Calculated properties

Compound & System & Functional & Remark & Initial-state Zn 1s binding-energy shift (relative to its element's mean in the defect-free film) [eV] & Initial-state Zn 1s binding-energy shift (relative to the same atom without the defect) [eV] \\
\hline
amorphous oxide of In and Zn in the atomic ratio 1:3 & Zn atom (bonded to 4 O; 2.48 Å from the defect) at interstitial H (charge -1; as a hydroxyl; nearest metals Zn at 2.5 Å, In at 2.5 Å, Zn at 2.6 Å, In at 2.7 Å and Zn at 2.7 Å) & r²SCAN & not checked against measurements; a learned potential made the glass; it may ionize in a larger cell; metals trap two of the electrons, and in HSE06 such forms are almost never as stable as charge +1; without the cell's charged background, about 0.2 eV higher per unit of positive charge; with the core hole its sign may differ & 0.10 & -0.10 \\
amorphous Ga-Zn oxide (Ga:Zn = 1:2) & Zn atom (bonded to 4 O; to 5 O without the defect; 3.59 Å from the defect) at an O vacancy holding two H (charge 0; as two H on metals; the missing O was bonded to 1 Ga and 3 Zn; nearest metals Ga at 1.7 Å, Zn at 2.2 Å, Zn at 2.4 Å, Zn at 2.5 Å and Zn at 3.3 Å) & r²SCAN & not checked against measurements; a learned potential made the glass; includes a lasting rearrangement of the glass; with the core hole its sign may differ & 0.26 & 0.28 \\
amorphous Ga-Zn oxide (Ga:Zn = 1:5) & Zn atom (bonded to 4 O; 3.53 Å from the defect) at an O vacancy (charge 0; the missing O was bonded to 2 Ga and 1 Zn; nearest metals Ga at 1.6 Å, Ga at 1.8 Å, Zn at 2.5 Å, Zn at 3.0 Å and Zn at 3.4 Å) & r²SCAN & not checked against measurements; a learned potential made the glass; with the core hole its sign may differ & -0.10 & -0.01 \\
amorphous In-Ga-Zn-O (In:Ga:Zn = 3:2:1) & Zn atom (bonded to 5 O; 3.86 Å from the defect) at an O vacancy (charge +2; the missing O was bonded to 1 In and 2 Ga; nearest metals Ga at 1.7 Å, In at 2.4 Å, Ga at 2.9 Å, Ga at 3.0 Å and In at 3.4 Å) & r²SCAN & not checked against measurements; a learned potential made the glass; includes a lasting rearrangement of the glass; without the cell's charged background, about 0.2 eV higher per unit of positive charge; with the core hole its sign may differ & 0.21 & 0.30 \\
amorphous oxide of In and Zn in the atomic ratio 1:5 & Zn atom (bonded to 4 O; 3.67 Å from the defect) at interstitial H (charge -1; as H on metal; nearest metals Zn at 1.6 Å, Zn at 1.6 Å, Zn at 2.6 Å, Zn at 2.7 Å and Zn at 2.9 Å) & r²SCAN & not checked against measurements; a learned potential made the glass; the structure isn't a minimum in HSE06; usually not the lowest form at this charge; includes a lasting rearrangement of the glass; without the cell's charged background, about 0.2 eV higher per unit of positive charge; with the core hole its sign may differ & 0.08 & -0.05 \\
amorphous In-Ga-Zn-O (In:Ga:Zn = 2:1:3) & Zn atom (bonded to 5 O; 3.33 Å from the defect) at an O vacancy (charge +2; the missing O was bonded to 1 In, 1 Ga and 2 Zn; nearest metals Zn at 2.1 Å, Zn at 2.3 Å, In at 2.4 Å, Ga at 2.4 Å and Zn at 3.3 Å) & r²SCAN & not checked against measurements; a learned potential made the glass; without the cell's charged background, about 0.2 eV higher per unit of positive charge; with the core hole its sign may differ & -0.22 & 0.06 \\
amorphous Ga-Zn oxide (Ga:Zn = 5:1) & Zn atom (neighbours O at 1.95, 1.96 and 1.97 Å; H at 1.70 Å; nearest metal Ga at 2.96 Å; 1.7 Å from the defect) at interstitial H (charge -1; as H on metal; nearest metals Zn at 1.7 Å, Ga at 1.7 Å, Ga at 2.6 Å, Ga at 2.6 Å and Ga at 3.3 Å) & r²SCAN & not checked against measurements; a learned potential made the glass; usually not the lowest form at this charge; without the cell's charged background, about 0.2 eV higher per unit of positive charge; with the core hole its sign may differ & 0.39 & 0.23 \\
amorphous Ga-Zn oxide (Ga:Zn = 2:1) & Zn atom (bonded to 4 O; 2.70 Å from the defect) at an O vacancy holding two H (charge +2; as one H on metal and a hydroxyl; the missing O was bonded to 2 Ga and 1 Zn; nearest metals Zn at 1.7 Å, Ga at 1.8 Å, Ga at 3.1 Å, Ga at 3.3 Å and Ga at 3.3 Å) & r²SCAN & not checked against measurements; a learned potential made the glass; includes a lasting rearrangement of the glass; without the cell's charged background, about 0.2 eV higher per unit of positive charge; with the core hole its sign may differ & 0.41 & 0.10 \\
amorphous oxide of Ga and Zn in the atomic ratio 1:1 & Zn atom (bonded to 4 O; 2.59 Å from the defect) at interstitial H (charge -1; as a hydroxyl; nearest metals Ga at 2.5 Å, Ga at 2.6 Å, Zn at 2.6 Å, Zn at 2.9 Å and Zn at 3.4 Å) & r²SCAN & not checked against measurements; a learned potential made the glass; metals trap two of the electrons; includes a lasting rearrangement of the glass; without the cell's charged background, about 0.2 eV higher per unit of positive charge; with the core hole its sign may differ & 0.27 & 0.28 \\
amorphous In-Ga-Zn-O (In:Ga:Zn = 1:1:4) & Zn atom (bonded to 4 O; 3.79 Å from the defect) at an O vacancy holding one H (charge -1; as H on metal; the missing O was bonded to 1 In and 2 Zn; nearest metals Zn at 1.6 Å, Zn at 1.8 Å, In at 1.8 Å, In at 2.8 Å and Zn at 2.8 Å) & r²SCAN & not checked against measurements; a learned potential made the glass; metals trap two of the electrons, and in HSE06 such forms are almost never as stable as charge +1; without the cell's charged background, about 0.2 eV higher per unit of positive charge; with the core hole its sign may differ & 0.36 & -0.03 \\
amorphous In-Ga-Zn-O (In:Ga:Zn = 3:1:1) & Zn atom (bonded to 4 O; 2.51 Å from the defect) at interstitial H (charge -1; as a hydroxyl; nearest metals Zn at 2.3 Å, In at 2.5 Å, Zn at 2.5 Å, In at 2.7 Å and In at 3.0 Å) & r²SCAN & not checked against measurements; a learned potential made the glass; metals trap two of the electrons, and in HSE06 such forms are almost never as stable as charge +1; without the cell's charged background, about 0.2 eV higher per unit of positive charge; with the core hole its sign may differ & -0.01 & 0.00 \\
amorphous In-Ga-Zn-O (In:Ga:Zn = 2:1:1) & Zn atom (bonded to 4 O; 2.91 Å from the defect) at interstitial H (charge +1; as a hydroxyl; nearest metals Zn at 2.5 Å, In at 2.6 Å, Zn at 2.7 Å, Ga at 2.9 Å and Zn at 2.9 Å) & r²SCAN & not checked against measurements; a learned potential made the glass; includes a lasting rearrangement of the glass; without the cell's charged background, about 0.2 eV higher per unit of positive charge; with the core hole its sign may differ & 0.14 & -0.02 \\